Q: What does HSE06 hybrid DFT give for tetragonal SnSi3S8 (P-4)?
A: The computed band-gap energy is 3.51 eV.

Q: What does r2SCAN meta-GGA give for tetragonal WBaO4 (I4_1/amd)?
A: The computed band-gap energy is 5.02 eV.

Task: estimate the GGA-PBEsol result for orthorhombic AuAgS (Pbcm).
Answer: computed band-gap energy 0.34 eV

Q: What does HSE06 hybrid DFT give for rhombohedral NaAlC2O6 (R-3)?
A: The computed band-gap energy is 6.84 eV.

Task: estimate the HSE06 hybrid DFT result for rhombohedral Hg3TeI4 (R3c).
Answer: computed band-gap energy 2.16 eV

Q: What does r²SCAN+rVV10 give for monoclinic MgH2SO4F2 (C2/c)?
A: The computed band-gap energy is 7.10 eV.

Q: What does DD-RSH-CAM with spin-orbit coupling give for rhombohedral SnCaSe2 (R-3m)?
A: The computed band-gap energy is 1.47 eV.

Q: What does HSE06 hybrid DFT give for BaSmFe2O5 (P4/mmm) (remark: 4f levels left out)?
A: The computed band-gap energy is 1.60 eV.

Task: estimate the HSE06 hybrid DFT result for TlIBr2 (R-3m).
Answer: computed band-gap energy 2.33 eV

Task: estimate the r2SCAN meta-GGA result for anhydrite-type NaClO4.
Answer: computed band-gap energy 6.63 eV

Q: What does r²SCAN+rVV10 give for cubic LiNa2Sb (F-43m)?
A: The computed band-gap energy is 1.19 eV.

Task: estimate the r²SCAN+rVV10 result for Na6PdI6Br2 (Fm-3m).
Answer: computed band-gap energy 0.63 eV

Task: estimate the HSE06 hybrid DFT result for rhombohedral ZrPb3O8 (R-3).
Answer: computed band-gap energy 1.57 eV

Task: estimate the r2SCAN meta-GGA result for FeOCl·2H2O (P1).
Answer: computed band-gap energy 1.91 eV

Task: estimate the r2SCAN meta-GGA result for monoclinic CoF3 (C2/c).
Answer: computed band-gap energy 1.08 eV

Task: estimate the HSE06 hybrid DFT result for orthorhombic Li2SiAs2 (P2_12_12_1).
Answer: computed band-gap energy 1.96 eV

Q: What does HSE06 hybrid DFT give for Li2Y4NiO8 (C2/m)?
A: The computed band-gap energy is 5.01 eV.

Task: estimate the HSE06 hybrid DFT result for tetragonal Bi5La3O8Te4 (P4mm).
Answer: computed band-gap energy 0.45 eV

Task: estimate the HSE06 hybrid DFT result for monoclinic AgNH3Br (P2_1/m).
Answer: computed band-gap energy 3.57 eV

Q: What does HSE06 hybrid DFT give for monoclinic ReCuO4 (C2/c)?
A: The computed band-gap energy is 1.08 eV.

Q: What does HSE06 hybrid DFT give for trigonal CaC2 (P3_121)?
A: The computed band-gap energy is 3.81 eV.

Q: What does HSE06 hybrid DFT give for Tl2HfCl6 (P21/c)?
A: The computed band-gap energy is 4.92 eV.

Q: What does HSE06 hybrid DFT give for tetragonal BiMgNa (P4/nmm)?
A: The computed band-gap energy is 0.67 eV.

Task: estimate the HSEsol result for Cs2SiSe3 (C2/m).
Answer: computed band-gap energy 3.11 eV